tetragonal PbSnO2Te [I4mm] (in the unit cell of PbSnO2Se) was studied in r²SCAN, where its electronic DOS in a window of about ±0.2 eV centered on the Fermi energy equals 0.323 states/eV per atom. Within GGA-PBEsol, HfZr2VN4 [P4mm] is found to have an electronic DOS in a window of about ±0.2 eV centered on the Fermi energy of 0.528 states/eV per atom, a spin polarisation near the Fermi level of 32.81 % and a highest spin moment of any atom of 1.173 Bohr magnetons. L11 NiCu (-2.4% [1-100] uniaxial strain) was studied in TPSS (remark: doubtful), where its electronic DOS in a window of about ±0.2 eV centered on the Fermi energy equals 0.777 states/eV per atom. Within WC, MoReS4 [P-6m2] is found to have an electronic DOS in a window of about ±0.2 eV centered on the Fermi energy of 0.560 states/eV per atom. tetragonal Sr2ZrRuO6 [I4/m] was studied in WC, where its electronic DOS in a window of about ±0.2 eV centered on the Fermi energy equals 0.258 states/eV per atom, its spin polarisation near the Fermi level equals -94.69 % and its highest spin moment of any atom equals 1.227 Bohr magnetons. Within rev-vdW-DF2, hexagonal NbPBr [P-6m2] is found to have an electronic DOS in a window of about ±0.2 eV centered on the Fermi energy of 0.454 states/eV per atom. Within DFT-LDA, B27 titanium monosilicide (-3.6% [100] uniaxial strain) is found to have an electronic DOS in a window of about ±0.2 eV centered on the Fermi energy of 0.295 states/eV per atom, an energy relative to the unstrained structure of 11.42 meV atom⁻¹ and a uniaxial stress (tension positive) of -6.929 GPa. rhombohedral Hf3ZrC4 [R-3m] was studied in revTPSS, where its electronic DOS in a window of about ±0.2 eV centered on the Fermi energy equals 0.143 states/eV per atom. Within GGA-PBEsol, a 2D sheet of W2NbS5Se is found to have an electronic DOS in a window of about ±0.2 eV centered on the Fermi energy of 0.338 states/eV per atom. Within optB88-vdW, cubic rhenium(VI) oxide (at 15 GPa) (remark: doubtful) is found to have an electronic DOS in a window of about ±0.2 eV centered on the Fermi energy of 0.206 states/eV per atom. A 2D sheet of TiSnSe4 (both in-plane lattice constants changed by +1.5%) was studied in PW91 (remark: doubtful), where its electronic DOS in a window of about ±0.2 eV centered on the Fermi energy equals 0.238 states/eV per atom. Within GGA-PBE, hexagonal carborundum (SiC) [P-6m2] is found to have an electronic DOS in a window of about ±0.2 eV centered on the Fermi energy of 0.285 states/eV per atom, a mean Fermi velocity ⟨v_F⟩ of 10.78 10⁵ m/s and an energy difference ΔE with respect to the R3m phase of 1305 meV atom⁻¹. Within GGA-PBEsol, Li3Ag3NAs [P3m1] is found to have an electronic DOS in a window of about ±0.2 eV centered on the Fermi energy of 0.135 states/eV per atom. hexagonal MgY2GeS6 [P-6m2] (at 4 GPa) was studied in DFT-LDA, where its electronic DOS in a window of about ±0.2 eV centered on the Fermi energy equals 0.307 states/eV per atom. CoSi [Fm-3m] was studied in rSCAN, where its electronic DOS in a window of about ±0.2 eV centered on the Fermi energy equals 0.664 states/eV per atom and its energy difference ΔE with respect to the P213 phase equals 775.1 meV atom⁻¹. Within AM05, tetragonal Ba2SnNbO6 [P4/mmm] (remark: doubtful) is found to have an electronic DOS in a window of about ±0.2 eV centered on the Fermi energy of 0.313 states/eV per atom.